Computed values

Crystal & Symmetry & Theory & Result \\
\hline
Ca2LaRuO6 & R-3 & DFT (PBE) & magnetic moment 0.3 μB/atom \\
SnSiO4 & F-43m & DFT (PBEsol) & theoretical smallest direct gap 2.962 eV \\